Relaxed structures from a DFT study of Ce on Al's site in GaAl3P4 (P-43m)

They can include metastable forms and reference structures, such as a clean host or a free molecule. Learned potentials proposed many of the starting structures, and made any amorphous part.

A periodic cell (Al17CeGa6P24, charge +1), relaxed in r2SCAN with forces of up to 0.29 eV/Å left:
48
Lattice="-5.4726 -5.4726 5.4726 -5.4726 5.4726 5.4726 -5.4726 0 -10.9453" pbc="T T T"
Al -8.203 -0.004 -8.197
P -9.569 -1.382 -6.81
P -6.817 1.347 -6.85
Al -8.134 -2.76 -5.529
Ga -5.473 -0.018 -5.468
Al -8.198 2.704 -5.501
P -9.395 -4.347 -4.294
P -6.86 -1.383 -4.085
P -4.1 1.347 -4.1
P -9.565 1.355 -4.109
Ce -10.748 -2.507 -2.957
Al -10.917 2.74 -2.766
Al -5.481 -2.709 -2.7
Al -2.736 -0.008 -2.731
Al -8.136 0.072 -2.721
P -6.854 -4.098 -1.373
P -4.106 -1.354 -1.357
P -12.266 1.355 -1.419
P -9.581 4.091 -1.366
P -6.801 1.411 -1.347
P -9.377 -1.175 -1.13
Ga -5.47 -0.006 0.009
Al -8.209 2.749 0.009
Al -8.141 -2.762 0.089
Ga -10.958 0.071 0.086
P -12.29 -1.417 1.346
P -6.824 -1.344 1.417
P -9.578 1.427 1.415
P -4.102 1.35 1.371
P -6.845 4.119 1.36
Al -10.923 -2.742 2.719
Al -8.217 0.024 2.742
Al -5.481 2.735 2.686
Al -5.483 -2.711 2.767
Al -13.618 -0.084 2.761
P -6.844 -4.102 4.106
P -9.609 -1.343 4.066
P -6.853 1.419 4.076
P -4.101 4.054 4.06
Al -8.3 -2.764 5.399
Ga -5.478 0.066 5.406
Ga -5.51 5.381 5.401
Ga -10.958 0.006 5.47
Al -8.225 2.749 5.478
P -7.1 -1.164 6.633
P -9.633 1.421 6.836
P -6.851 4.092 6.849
Al -8.303 0.077 8.219

A periodic cell (Al17CeGa6P24, charge -1, atomic moments summing to 1.3 μB), relaxed in r2SCAN with forces of up to 0.12 eV/Å left:
48
Lattice="-5.4726 -5.4726 5.4726 -5.4726 5.4726 5.4726 -5.4726 0 -10.9453" pbc="T T T"
P -7.048 1.137 -6.653
Al -8.169 -2.761 -5.496
Ga -5.475 -0.077 -5.419
Al -8.267 2.705 -5.444
P -9.403 -4.298 -4.258
P -4.094 1.346 -4.111
P -9.612 1.367 -4.067
P -6.858 -1.415 -4.047
Ce -10.949 -2.657 -2.687
Al -5.484 -2.74 -2.683
Al -2.74 -0.021 -2.741
Al -8.138 0.076 -2.728
Al -10.955 2.74 -2.736
P -4.103 -1.369 -1.358
P -12.297 1.365 -1.397
P -6.784 1.42 -1.36
P -9.575 4.093 -1.374
P -9.309 -1.138 -1.134
Ga -5.471 -0.012 0.001
Ga -10.938 0.056 0.046
Al -8.207 2.741 -0.011
Al -8.143 -2.736 0.073
P -12.288 -1.415 1.327
P -6.812 -1.346 1.426
P -9.577 1.423 1.407
P -4.089 1.354 1.353
P -6.846 4.104 1.356
Al -10.926 -2.733 2.699
Al -13.627 -0.07 2.731
Al -2.798 -0.076 2.735
Al -8.21 0.023 2.736
Al -5.461 2.739 2.685
Al -5.503 -2.744 2.767
P -9.608 -1.351 4.044
P -4.085 4.071 4.049
P -6.861 -4.133 4.107
P -4.139 -1.424 4.126
P -12.33 1.349 4.119
P -6.839 1.422 4.06
Al -8.267 -2.734 5.401
Ga -5.473 0.053 5.417
Ga -5.466 5.417 5.426
Ga -10.947 -0.016 5.466
Al -8.209 2.737 5.476
P -7.076 -1.157 6.615
P -9.636 1.419 6.826
P -6.846 4.099 6.835
Al -8.274 0.074 8.182

A periodic cell (Al17CeGa6P24, charge -3), relaxed in r2SCAN:
48
Lattice="-5.4726 -5.4726 5.4726 -5.4726 5.4726 5.4726 -5.4726 0 -10.9453" pbc="T T T"
Al -8.147 0.038 -8.116
P -6.705 1.5 -6.979
P -9.541 -1.402 -6.803
Al -8.116 -2.851 -5.541
Ga -5.558 0.048 -5.523
Al -8.171 2.635 -5.54
P -9.441 -4.362 -4.262
P -6.887 -1.388 -4.083
P -4.114 1.323 -4.088
P -9.552 1.359 -4.068
Ce -10.196 -1.879 -3.552
Al -10.914 2.737 -2.758
Al -5.507 -2.706 -2.704
Al -2.748 -0.018 -2.718
Al -8.13 0.09 -2.618
P -6.87 -4.114 -1.364
P -12.246 1.307 -1.435
P -4.118 -1.369 -1.339
P -6.765 1.429 -1.302
P -9.606 4.1 -1.341
P -9.362 -1.203 -1.07
Al -8.245 2.739 0.018
Al -8.164 -2.766 0.107
Ga -10.946 0.006 0.094
Ga -5.475 -0.038 0.064
P -12.34 -1.445 1.356
P -1.411 -1.391 1.403
P -4.101 1.314 1.399
P -9.595 1.417 1.434
P -6.865 4.103 1.367
P -6.823 -1.377 1.458
Al -10.936 -2.744 2.693
Al -13.67 -0.084 2.746
Al -8.235 0.003 2.748
Al -5.473 2.729 2.685
Al -5.462 -2.719 2.804
P -9.631 -1.371 4.045
P -6.854 -4.127 4.119
P -6.876 1.425 4.069
P -4.122 4.026 4.085
Al -8.333 -2.786 5.407
Ga -5.589 0.055 5.435
Ga -10.959 -0.015 5.466
Al -8.243 2.726 5.514
Ga -5.507 5.361 5.452
P -7.228 -1.228 6.653
P -9.656 1.393 6.853
Al -8.315 0.026 8.222

A periodic cell (Al17CeGa6P24, charge -3, atomic moments summing to 1.3 μB), relaxed in r2SCAN with forces of up to 0.19 eV/Å left:
48
Lattice="-5.4726 -5.4726 5.4726 -5.4726 5.4726 5.4726 -5.4726 0 -10.9453" pbc="T T T"
P -6.865 -1.386 -9.53
Al -8.148 0.04 -8.112
P -6.691 1.499 -6.996
P -9.56 -1.392 -6.795
Al -8.153 2.621 -5.552
Al -8.125 -2.853 -5.539
Ga -5.575 0.044 -5.525
P -9.431 -4.36 -4.255
P -6.898 -1.383 -4.065
P -9.539 1.345 -4.084
P -4.123 1.3 -4.094
Ce -10.227 -1.879 -3.518
Al -10.901 2.719 -2.766
Al -5.515 -2.704 -2.689
Al -2.746 -0.029 -2.72
Al -8.112 0.101 -2.601
P -6.873 -4.128 -1.353
P -12.248 1.319 -1.44
P -4.112 -1.375 -1.335
P -6.752 1.444 -1.293
P -9.617 4.102 -1.348
P -9.353 -1.194 -1.051
Al -8.249 2.746 0.01
Al -8.177 -2.77 0.11
Ga -5.478 -0.051 0.062
Ga -10.952 0.019 0.088
P -12.328 -1.446 1.343
P -4.101 1.304 1.398
P -9.602 1.429 1.438
P -6.863 4.097 1.362
P -6.828 -1.384 1.457
Al -10.936 -2.745 2.68
Al -13.661 -0.092 2.744
Al -8.246 -0.008 2.741
Al -5.466 2.731 2.683
Al -5.473 -2.713 2.808
P -9.63 -1.386 4.042
P -6.855 -4.132 4.121
P -6.896 1.441 4.052
P -4.113 4.024 4.084
Al -8.323 -2.782 5.419
Ga -5.595 0.066 5.405
Ga -10.945 -0.028 5.47
Al -8.24 2.736 5.529
Ga -5.496 5.37 5.45
P -7.227 -1.205 6.635
P -9.661 1.404 6.861
Al -8.315 0.027 8.217

A periodic cell (Al17CeGa6P24, charge -3, atomic moments summing to 1.9 μB), relaxed in r2SCAN with forces of up to 0.24 eV/Å left:
48
Lattice="-5.4726 -5.4726 5.4726 -5.4726 5.4726 5.4726 -5.4726 0 -10.9453" pbc="T T T"
Al -8.159 0.033 -8.118
P -6.713 1.475 -6.967
P -9.553 -1.399 -6.791
Al -8.131 -2.858 -5.537
Ga -5.541 0.034 -5.528
Al -8.164 2.65 -5.548
P -9.407 -4.43 -4.306
P -6.882 -1.375 -4.075
P -9.541 1.338 -4.094
P -4.101 1.322 -4.096
P -12.361 4.053 -4.055
Ce -10.212 -1.927 -3.544
Al -10.9 2.712 -2.766
Al -5.502 -2.7 -2.691
Al -2.742 -0.007 -2.71
Al -8.109 0.095 -2.61
P -6.872 -4.11 -1.365
P -12.245 1.315 -1.431
P -9.593 4.077 -1.353
P -4.116 -1.36 -1.334
P -6.758 1.447 -1.307
P -9.35 -1.18 -1.053
Al -8.232 2.74 0.024
Al -8.157 -2.758 0.105
Ga -10.957 0.02 0.094
Ga -5.487 -0.027 0.054
P -12.311 -1.444 1.363
P -4.111 1.318 1.393
P -9.605 1.428 1.432
P -6.861 4.119 1.369
P -6.824 -1.373 1.464
Al -10.91 -2.742 2.695
Al -13.654 -0.094 2.746
Al -8.24 0.014 2.738
Al -5.481 2.73 2.678
Al -5.473 -2.718 2.809
P -9.615 -1.362 4.049
P -6.854 -4.119 4.133
P -6.889 1.438 4.06
P -4.137 4.026 4.08
Al -8.33 -2.783 5.416
Ga -5.616 0.058 5.406
Ga -5.532 5.337 5.446
Ga -10.957 -0.005 5.457
Al -8.255 2.728 5.509
P -7.255 -1.203 6.67
P -9.662 1.404 6.859
Al -8.338 0.045 8.249

A periodic cell (Al17CeGa6P24, charge -2, atomic moments summing to 0.5 μB), relaxed in r2SCAN with forces of up to 0.11 eV/Å left:
48
Lattice="-5.4726 -5.4726 5.4726 -5.4726 5.4726 5.4726 -5.4726 0 -10.9453" pbc="T T T"
P -7.046 1.128 -6.655
Al -8.16 -2.754 -5.5
Al -8.253 2.717 -5.458
Ga -5.453 -0.084 -5.432
P -9.407 -4.272 -4.254
P -6.842 -1.417 -4.057
P -4.088 1.345 -4.115
P -9.597 1.365 -4.085
Ce -11.01 -2.68 -2.704
Al -5.472 -2.748 -2.689
Al -2.732 -0.018 -2.749
Al -8.139 0.059 -2.743
Al -10.944 2.729 -2.747
P -4.094 -1.368 -1.365
P -12.289 1.364 -1.405
P -6.78 1.415 -1.382
P -9.564 4.083 -1.39
P -9.327 -1.178 -1.182
Ga -10.931 0.035 0.02
Ga -5.472 -0.006 -0.006
Al -8.197 2.73 -0.022
Al -8.144 -2.746 0.057
P -12.282 -1.417 1.325
P -4.079 1.352 1.345
P -6.841 4.107 1.339
P -6.813 -1.352 1.41
P -9.575 1.413 1.389
Al -10.913 -2.734 2.695
Al -13.628 -0.068 2.719
Al -2.783 -0.082 2.72
Al -8.203 0.026 2.723
Al -5.459 2.737 2.67
Al -5.499 -2.744 2.753
P -9.595 -1.351 4.035
P -6.846 -4.135 4.092
P -4.129 -1.43 4.115
P -12.326 1.345 4.108
P -6.831 1.418 4.051
Al -8.258 -2.75 5.385
Ga -5.458 0.045 5.408
Ga -5.46 5.416 5.426
Ga -10.932 -0.007 5.454
Al -8.203 2.728 5.468
P -7.074 -1.16 6.594
P -9.624 1.415 6.827
P -6.836 4.086 6.83
Al -8.255 0.064 8.177
P -9.552 -1.404 9.511

A periodic cell (Al17CeGa6P24, charge -2, atomic moments summing to 1.5 μB), relaxed in r2SCAN with forces of up to 0.16 eV/Å left:
48
Lattice="-5.4726 -5.4726 5.4726 -5.4726 5.4726 5.4726 -5.4726 0 -10.9453" pbc="T T T"
P -7.08 1.103 -6.606
Al -8.162 -2.762 -5.491
Ga -5.462 -0.089 -5.419
Al -8.267 2.714 -5.438
P -9.427 -4.265 -4.251
P -4.1 1.345 -4.109
P -9.614 1.363 -4.069
P -12.303 4.102 -4.105
P -6.838 -1.428 -4.041
Al -5.465 -2.748 -2.678
Al -2.741 -0.015 -2.739
Al -8.138 0.062 -2.737
Al -10.951 2.733 -2.731
Ce -11.048 -2.68 -2.639
P -6.861 -4.115 -1.361
P -4.097 -1.364 -1.353
P -12.287 1.361 -1.394
P -6.775 1.409 -1.37
P -9.568 4.087 -1.372
P -9.31 -1.159 -1.16
Ga -10.921 0.042 0.036
Ga -5.463 -0.005 0.01
Al -8.195 2.731 -0.018
Al -8.15 -2.739 0.068
P -12.295 -1.402 1.336
P -6.847 4.114 1.349
P -6.811 -1.351 1.422
P -9.569 1.42 1.398
P -4.079 1.364 1.366
Al -10.926 -2.729 2.699
Al -13.647 -0.05 2.725
Al -2.79 -0.082 2.737
Al -8.205 0.026 2.733
Al -5.468 2.748 2.68
Al -5.503 -2.743 2.767
P -9.611 -1.338 4.044
P -4.075 4.062 4.043
P -6.865 -4.122 4.102
P -4.133 -1.43 4.128
P -6.844 1.436 4.055
Al -8.271 -2.73 5.393
Ga -5.472 0.06 5.4
Ga -5.462 5.422 5.415
Ga -10.951 0 5.46
Al -8.204 2.745 5.482
P -7.075 -1.145 6.586
P -9.627 1.415 6.83
Al -8.255 0.061 8.182

A periodic cell (Al17CeGa6P24, charge +2, atomic moments summing to 0.8 μB), relaxed in r2SCAN with forces of up to 0.32 eV/Å left:
48
Lattice="-5.4726 -5.4726 5.4726 -5.4726 5.4726 5.4726 -5.4726 0 -10.9453" pbc="T T T"
Al -8.167 -0.011 -8.231
P -9.525 -1.395 -6.853
P -6.818 1.347 -6.851
Al -8.183 -2.793 -5.48
Ga -5.445 -0.029 -5.497
Al -8.215 2.678 -5.485
Ga -10.946 5.459 -5.467
P -9.595 -4.095 -4.105
P -6.816 -1.405 -4.125
P -9.585 1.3 -4.083
P -4.103 1.333 -4.102
P -12.293 4.075 -4.11
Al -2.722 -0.03 -2.751
Al -8.06 0.052 -2.764
Al -5.459 -2.726 -2.708
Ce -10.96 -2.052 -2.724
Al -10.935 2.721 -2.745
P -4.087 -1.367 -1.373
P -12.284 1.292 -1.412
P -9.567 4.077 -1.391
P -6.776 1.397 -1.349
P -9.206 -1.142 -1.03
Ga -5.441 -0.019 0.003
Al -8.194 2.745 -0.024
Al -8.075 -2.846 0.123
Ga -10.96 0.048 0.107
P -6.831 4.102 1.343
P -12.344 -1.391 1.353
P -6.784 -1.349 1.412
P -9.55 1.413 1.387
P -4.086 1.352 1.367
Al -10.937 -2.734 2.688
Al -13.708 0.002 2.725
Al -8.195 0.009 2.718
Al -5.457 2.75 2.684
Al -5.458 -2.734 2.752
P -9.606 -1.35 4.023
P -6.817 -4.137 4.072
P -12.308 1.349 4.078
P -6.843 1.408 4.059
P -4.104 4.074 4.105
Al -8.315 -2.843 5.319
Ga -5.426 0.048 5.343
Ga -10.95 -0.022 5.434
Al -8.196 2.748 5.465
P -7.19 -1.132 6.473
P -9.621 1.404 6.784
Al -8.342 0.062 8.204

A periodic cell (Al17CeGa6P24, charge +2, atomic moments summing to 0.8 μB), relaxed in r2SCAN with forces of up to 0.14 eV/Å left:
48
Lattice="-5.4726 -5.4726 5.4726 -5.4726 5.4726 5.4726 -5.4726 0 -10.9453" pbc="T T T"
P -7.179 1.018 -6.618
Al -8.264 -2.771 -5.456
Ga -5.409 -0.112 -5.455
Al -8.352 2.752 -5.426
P -9.665 -4.066 -4.064
P -6.847 -1.412 -4.115
P -9.653 1.341 -4.09
Al -2.735 -0.007 -2.783
Al -8.065 0.141 -2.842
Al -5.453 -2.722 -2.714
Al -10.996 2.748 -2.739
Ce -11.061 -2.572 -2.1
P -4.099 -1.344 -1.396
P -12.346 1.367 -1.383
P -6.76 1.449 -1.397
P -9.556 4.085 -1.436
P -9.188 -1 -1.123
Al -8.077 -2.774 0.029
Ga -5.448 0.024 -0.04
Al -8.177 2.767 -0.039
Ga -10.949 0.147 0.059
P -9.577 -4.086 1.296
P -12.297 -1.377 1.279
P -4.112 1.39 1.345
P -6.832 4.118 1.336
P -6.789 -1.329 1.363
P -9.528 1.44 1.383
Al -2.878 -0.134 2.634
Al -5.496 -2.781 2.719
Al -10.899 -2.686 2.678
Al -13.7 0.02 2.66
Al -8.186 0.016 2.716
Al -5.481 2.752 2.707
P -12.302 1.343 4.048
P -6.873 -4.117 4.073
P -4.169 -1.44 4.111
P -9.556 -1.348 4.057
P -6.843 1.395 4.071
Al -8.226 -2.743 5.425
Ga -10.929 -0.012 5.437
Ga -5.508 -0.002 5.413
Al -8.215 2.741 5.434
Ga -5.495 -5.448 5.462
P -6.887 -1.346 6.78
P -9.596 1.388 6.789
P -6.851 4.092 6.804
Al -8.251 0.028 8.157
P -9.589 -1.35 9.549

A periodic cell (Al17CeGa6P24, charge +2, atomic moments summing to 0.8 μB), relaxed in r2SCAN with forces of up to 0.16 eV/Å left:
48
Lattice="-5.4726 -5.4726 5.4726 -5.4726 5.4726 5.4726 -5.4726 0 -10.9453" pbc="T T T"
P -6.903 1.336 -6.863
Al -8.194 -2.717 -5.596
Ga -5.542 -0.009 -5.484
Al -8.252 2.735 -5.524
P -9.418 -4.432 -4.451
P -6.933 -1.382 -4.09
P -9.605 1.383 -4.132
P -4.164 1.368 -4.124
Al -2.79 -0.006 -2.76
Al -8.146 0.161 -2.77
Al -10.968 2.756 -2.787
Ce -10.321 -2.747 -2.654
Al -5.529 -2.685 -2.698
P -6.94 -4.079 -1.4
P -4.148 -1.345 -1.367
P -12.325 1.357 -1.44
P -9.637 4.1 -1.381
P -6.831 1.442 -1.33
P -9.307 -0.966 -0.997
Ga -5.486 0.017 0.001
Al -8.256 2.774 0.013
Al -8.146 -2.746 0.133
Ga -11.058 0.151 0.119
P -12.307 -1.419 1.336
P -1.424 -1.389 1.34
P -4.123 1.37 1.34
P -6.829 -1.317 1.425
P -9.609 1.451 1.437
P -6.883 4.118 1.362
Al -5.482 -2.76 2.736
Al -13.663 -0.111 2.727
Al -2.783 -0.006 2.691
Al -5.519 2.7 2.681
Al -10.922 -2.715 2.751
Al -8.246 0.029 2.763
P -4.133 4.049 4.01
P -6.904 -4.096 4.059
P -4.141 -1.362 4.077
P -9.595 -1.344 4.115
P -6.875 1.387 4.1
Ga -5.617 5.339 5.3
Ga -5.511 0.009 5.445
Al -8.224 -2.732 5.473
Ga -10.998 -0.003 5.467
Al -8.267 2.728 5.451
P -6.832 -1.381 6.829
P -9.617 1.362 6.815
Al -8.244 -0.027 8.152

A periodic cell (Al17CeGa6P24, charge +1), relaxed in r2SCAN with forces of up to 0.22 eV/Å left:
48
Lattice="-5.4726 -5.4726 5.4726 -5.4726 5.4726 5.4726 -5.4726 0 -10.9453" pbc="T T T"
P -7.074 1.083 -6.639
Al -8.275 -2.791 -5.419
Ga -5.47 -0.129 -5.404
Al -8.34 2.663 -5.391
P -6.868 -1.45 -4.053
P -4.135 1.34 -4.115
P -9.686 -4.093 -4.037
P -9.671 1.303 -4.035
Al -5.499 -2.761 -2.67
Al -8.133 0.048 -2.743
Al -2.768 -0.035 -2.748
Al -11.013 2.712 -2.698
Ce -11.308 -2.39 -2.365
P -4.125 -1.377 -1.361
P -12.368 1.317 -1.355
P -6.805 1.398 -1.364
P -9.598 4.057 -1.372
P -9.317 -1.182 -1.146
Ga -5.481 -0.016 0.004
Ga -0.036 -0.014 0.024
Al -8.215 2.72 -0.007
Al -8.141 -2.793 0.082
Ga -10.943 0.062 0.08
P -12.356 -1.398 1.323
P -6.864 4.099 1.348
P -6.833 -1.365 1.409
P -9.584 1.407 1.413
P -4.125 1.358 1.379
Al -10.967 -2.733 2.698
Al -2.831 -0.109 2.709
Al -13.747 -0.009 2.721
Al -8.223 -0.003 2.734
Al -5.5 2.75 2.708
Al -5.531 -2.765 2.758
P -9.626 -1.37 4.046
P -6.882 -4.152 4.093
P -4.155 -1.447 4.119
P -12.353 1.322 4.102
P -6.863 1.401 4.059
P -4.108 4.076 4.099
Al -8.313 -2.792 5.378
Ga -10.977 -0.03 5.448
Ga -5.486 0.032 5.377
Al -8.235 2.722 5.459
P -7.083 -1.199 6.581
P -9.661 1.397 6.806
P -6.872 4.058 6.843
Al -8.333 0.059 8.168

A periodic cell (Al17CeGa6P24, charge +1), relaxed in r2SCAN with forces of up to 0.15 eV/Å left:
48
Lattice="-5.4726 -5.4726 5.4726 -5.4726 5.4726 5.4726 -5.4726 0 -10.9453" pbc="T T T"
P -9.59 -1.396 -6.814
P -6.917 1.258 -6.765
Al -8.185 -2.759 -5.485
Al -8.254 2.706 -5.46
Ga -5.465 -0.045 -5.437
P -9.523 -4.224 -4.184
P -6.863 -1.392 -4.074
P -9.611 1.353 -4.085
P -4.11 1.359 -4.102
Ce -10.966 -2.445 -2.764
Al -5.486 -2.714 -2.69
Al -2.75 -0.008 -2.737
Al -8.139 0.078 -2.734
Al -10.954 2.745 -2.74
P -6.863 -4.106 -1.375
P -4.114 -1.35 -1.353
P -12.309 1.356 -1.398
P -6.802 1.423 -1.358
P -9.585 4.096 -1.371
P -9.347 -1.155 -1.128
Ga -5.482 0.005 0.005
Al -8.217 2.745 -0.003
Al -8.137 -2.765 0.084
Ga -10.97 0.076 0.081
P -12.327 -1.395 1.339
P -6.858 4.125 1.348
P -6.83 -1.338 1.413
P -9.587 1.431 1.41
P -4.109 1.364 1.367
Al -10.944 -2.721 2.704
Al -13.667 -0.039 2.741
Al -8.225 0.025 2.732
Al -2.772 -0.039 2.728
Al -5.486 2.759 2.68
Al -5.505 -2.716 2.765
P -6.86 -4.113 4.1
P -9.62 -1.338 4.055
P -6.863 1.435 4.051
P -4.106 4.075 4.068
Al -8.308 -2.762 5.382
Ga -5.477 0.086 5.377
Ga -5.507 5.415 5.425
Ga -10.966 0.008 5.461
Al -8.229 2.744 5.472
P -7.114 -1.128 6.575
P -9.65 1.428 6.826
P -6.857 4.091 6.84
Al -8.317 0.088 8.204

A periodic cell (Al17CeGa6P24, charge -1, atomic moments summing to 1.2 μB), relaxed in r2SCAN with forces of up to 0.13 eV/Å left:
48
Lattice="-5.4726 -5.4726 5.4726 -5.4726 5.4726 5.4726 -5.4726 0 -10.9453" pbc="T T T"
P -7.138 1.126 -6.601
Al -8.24 -2.724 -5.467
Ga -5.507 -0.051 -5.411
Al -8.326 2.745 -5.43
P -9.534 -4.196 -4.2
P -9.668 1.403 -4.057
P -4.146 1.39 -4.106
P -6.894 -1.385 -4.039
Al -5.532 -2.709 -2.67
Al -2.792 0.012 -2.741
Al -8.178 0.114 -2.735
Al -11.018 2.765 -2.719
Ce -11.09 -2.617 -2.56
P -6.908 -4.095 -1.353
P -4.152 -1.331 -1.351
P -12.37 1.4 -1.378
P -6.827 1.461 -1.364
P -9.621 4.121 -1.378
P -9.348 -1.093 -1.136
Ga -5.521 0.028 0.006
Ga -0.051 -0.002 -0.035
Ga -10.985 0.101 0.049
Al -8.254 2.773 -0.011
Al -8.192 -2.703 0.066
P -12.347 -1.366 1.333
P -6.893 4.146 1.349
P -6.86 -1.318 1.425
P -1.418 -1.344 1.367
P -4.14 1.398 1.363
P -9.626 1.461 1.413
Al -10.974 -2.682 2.702
Al -13.704 -0.006 2.723
Al -2.847 -0.044 2.727
Al -8.252 0.058 2.733
Al -5.515 2.787 2.69
Al -5.551 -2.712 2.77
P -6.916 -4.095 4.101
P -4.186 -1.39 4.124
P -9.642 -1.314 4.051
P -6.887 1.462 4.06
Al -8.305 -2.7 5.411
Ga -5.513 0.095 5.407
Ga -10.99 0.02 5.46
Al -8.255 2.774 5.477
P -7.085 -1.14 6.62
P -9.678 1.448 6.83
Al -8.313 0.095 8.175
P -9.609 -1.356 9.531

A periodic cell (Al17CeGa6P24, charge -1, atomic moments summing to 1.3 μB), relaxed in r2SCAN with forces of up to 0.16 eV/Å left:
48
Lattice="-5.4726 -5.4726 5.4726 -5.4726 5.4726 5.4726 -5.4726 0 -10.9453" pbc="T T T"
P -7.084 1.076 -6.608
Ga -10.916 -5.411 -5.409
Al -8.288 -2.797 -5.381
Ga -5.474 -0.089 -5.412
Al -8.341 2.646 -5.393
P -4.123 1.37 -4.108
P -9.732 -3.985 -3.966
P -6.861 -1.421 -4.047
P -9.686 1.34 -4.019
Al -5.511 -2.721 -2.659
Al -2.764 -0.004 -2.737
Al -8.134 0.074 -2.731
Al -11.022 2.742 -2.685
Ce -11.506 -2.117 -2.142
P -6.882 -4.13 -1.37
P -15.03 -1.361 -1.382
P -12.368 1.345 -1.351
P -6.795 1.444 -1.372
P -9.587 4.102 -1.384
P -4.129 -1.341 -1.345
P -9.229 -1.133 -1.116
Ga -5.496 0.016 0.02
Al -8.212 2.764 -0.02
Al -8.133 -2.746 0.082
Ga -10.876 0.092 0.079
P -12.361 -1.368 1.311
P -6.859 4.135 1.349
P -1.381 -1.358 1.373
P -6.826 -1.338 1.444
P -4.11 1.385 1.375
P -9.575 1.464 1.43
Al -10.974 -2.685 2.679
Al -2.814 -0.072 2.741
Al -8.212 0.041 2.748
Al -13.767 0.056 2.679
Al -5.476 2.797 2.705
Al -5.526 -2.725 2.792
P -9.63 -1.34 4.028
P -6.871 -4.137 4.106
P -4.142 -1.426 4.136
P -6.849 1.464 4.056
Al -8.296 -2.741 5.371
Ga -10.969 -0.004 5.436
Ga -5.502 0.051 5.383
Al -8.219 2.772 5.475
P -7.112 -1.151 6.517
P -9.674 1.451 6.808
Al -8.317 0.095 8.113

A periodic cell (Al17CeGa6P24, charge +1), relaxed in r2SCAN with forces of up to 0.15 eV/Å left:
48
Lattice="-5.4726 -5.4726 5.4726 -5.4726 5.4726 5.4726 -5.4726 0 -10.9453" pbc="T T T"
P -7.032 1.104 -6.653
Al -8.233 -2.774 -5.436
Ga -5.434 -0.1 -5.419
Al -8.294 2.689 -5.415
P -9.635 -4.08 -4.061
P -6.834 -1.426 -4.072
P -9.627 1.332 -4.059
Al -2.728 -0.012 -2.761
Al -8.105 0.062 -2.755
Al -5.462 -2.739 -2.693
Al -10.969 2.734 -2.718
Ce -11.255 -2.401 -2.429
P -4.088 -1.357 -1.377
P -12.323 1.344 -1.374
P -6.777 1.418 -1.38
P -9.562 4.086 -1.39
P -9.295 -1.171 -1.167
Ga -16.401 0.006 0.005
Ga -5.449 0.005 -0.015
Al -8.184 2.744 -0.022
Al -8.111 -2.77 0.062
Ga -10.913 0.071 0.063
P -9.568 -4.111 1.347
P -12.319 -1.384 1.317
P -6.828 4.119 1.334
P -6.798 -1.345 1.391
P -9.552 1.423 1.392
P -4.08 1.374 1.356
Al -10.929 -2.714 2.688
Al -5.493 -2.741 2.741
Al -2.789 -0.088 2.698
Al -13.704 0.012 2.705
Al -8.185 0.021 2.717
Al -5.457 2.767 2.681
P -9.588 -1.346 4.031
P -6.823 1.429 4.04
P -6.838 -4.132 4.081
P -4.117 -1.426 4.107
P -12.314 1.346 4.086
Al -8.271 -2.766 5.36
Ga -10.942 -0.008 5.435
Ga -5.451 0.057 5.361
Al -8.194 2.748 5.446
P -7.056 -1.164 6.559
P -9.622 1.422 6.791
P -6.827 4.087 6.825
Al -8.293 0.088 8.156
P -9.543 -1.381 9.544

A periodic cell (Al17CeGa6P24, charge +1), relaxed in r2SCAN with forces of up to 0.11 eV/Å left:
48
Lattice="-5.4726 -5.4726 5.4726 -5.4726 5.4726 5.4726 -5.4726 0 -10.9453" pbc="T T T"
P -9.586 -1.42 -6.819
P -6.961 1.179 -6.715
Al -8.189 -2.78 -5.475
Ga -5.446 -0.086 -5.423
Al -8.259 2.692 -5.444
P -9.54 -4.198 -4.153
P -6.846 -1.421 -4.07
P -9.606 1.335 -4.072
P -4.098 1.347 -4.109
Al -5.469 -2.736 -2.687
Al -2.735 -0.021 -2.742
Al -8.113 0.064 -2.741
Al -10.953 2.73 -2.731
Ce -11.031 -2.489 -2.641
P -4.098 -1.366 -1.358
P -12.302 1.337 -1.389
P -6.782 1.409 -1.362
P -9.568 4.076 -1.374
P -9.318 -1.166 -1.139
Ga -5.462 -0.008 0.002
Al -8.198 2.73 -0.005
Al -8.121 -2.778 0.079
Ga -10.942 0.062 0.076
P -12.309 -1.407 1.334
P -6.842 4.108 1.349
P -6.81 -1.355 1.409
P -9.567 1.414 1.408
P -4.093 1.355 1.368
Al -10.925 -2.731 2.704
Al -2.777 -0.074 2.718
Al -13.664 -0.045 2.73
Al -8.203 0.009 2.731
Al -5.471 2.746 2.686
Al -5.491 -2.742 2.759
P -6.844 -4.133 4.098
P -9.598 -1.354 4.054
P -12.32 1.346 4.097
P -6.843 1.416 4.054
P -4.088 4.066 4.072
Al -8.286 -2.777 5.381
Ga -5.461 0.061 5.379
Ga -5.479 5.42 5.44
Ga -10.951 -0.012 5.459
Al -8.211 2.731 5.467
P -7.07 -1.172 6.589
P -9.628 1.406 6.82
P -6.839 4.078 6.834
Al -8.292 0.062 8.19
